First-principles data

With PBEsol, we obtain for a neutral C vacancy (site 1 of 2) in monoclinic Hf6ZrC3N4 (C2/m) (42-atom cell) a density of states within about 0.4 eV of the Fermi level of 0.229 states/eV per atom.

Calculations on a neutral Cs vacancy in orthorhombic Cs2HgClBr3 (Immm) (35-atom cell, from the pure elements) with r²SCAN+SOC (remark: doubtful: it includes the strain energy of another functional's geometry) yield a defect formation energy of 4.91 eV.

With HSE06, we obtain for a (110) slab of cubic HfNbMnCo (F-43m) (6.5 Å film) (remark: doubtful: it includes the strain energy of another functional's geometry) a surface energy of 1.85 J/m2.

Calculations on a neutral As vacancy in orthorhombic ordered Ga0.75Al0.25P0.75As0.25 (Pmm2) (32-atom cell, from the pure elements) with PBEsol yield a defect formation energy of 3.16 eV.

Calculations on a neutral In antisite on the Ga site in rhombohedral InGaMgO4 (R3m) (28-atom cell) with PBEsol yield a calculated widest gap near the Fermi level of 1.963 eV and a calculated gap between filled and empty levels of 1.963 eV.

Calculations on a (11-20) slab of rhombohedral Ni3CuAl3 (R3m) (4.0 Å film) with LDA (remark: doubtful: it includes the strain energy of another functional's geometry) yield a surface energy of 2.02 J/m2.

Calculations on a neutral Pd vacancy (site 2 of 4) in Pd9Cu2Bi (P4/mmm) (24-atom cell, from the pure elements) with PBEsol yield a defect formation energy of 1.34 eV.

Calculations on a (11-20) slab of trigonal BeZnTe2 (P3m1) (8.2 Å film) with r²SCAN yield a surface energy of 0.28 J/m2.

Calculations on hexagonal Ta6Ga5 (P6_3/mmc) with r²SCAN yield a density of states within about 0.4 eV of the Fermi level of 0.388 states/eV per atom.

With r²SCAN, we obtain for orthorhombic YTiCu2Pd4 (Pmm2) a density of 9.216 g/cm³, a mean distance to the nearest neighbour of 2.699 Å, a lattice constant a of 4.505 Å, a lattice constant b of 5.701 Å, a lattice constant c of 4.838 Å and a mean distance from Pd to its 12 nearest neighbours of 2.802 Å.

Calculations on the (001) surface of RuAl2 (Fddd) (11.0 Å film) with HSE06 (remark: doubtful) yield a work function of 4.47 eV.

With HSE03, we obtain for cubic AgInBi (F-43m) a calculated band gap of 0.00 eV.

Calculations on a slab model of the (001) surface of Hf2Pd2Au (about 10 Å thick (on the ordered crystal's own axes), with Cu for the outermost Au) with HSE06 yield a density of states within about 0.2 eV of the Fermi level of 0.557 states/eV per atom.

Calculations on trigonal RaSr2Cd6As6 (P-31m) with LAK (remark: doubtful: it includes the strain energy of another functional's geometry) yield an energy of mixing from RaCd2As2 and SrCd2As2 in the P-3m1 structure of 12.88 meV/atom.

With PET-MAD-S 1.6 (machine-learned potential), we obtain for rhombohedral CsClF6 (R-3m) an energy of formation of -1.31 eV/atom.

With r²SCAN, we obtain for Ti substituting for Y in LaYRu2Zn (Cm) (1 in 6) a substitution energy of 0.81 eV.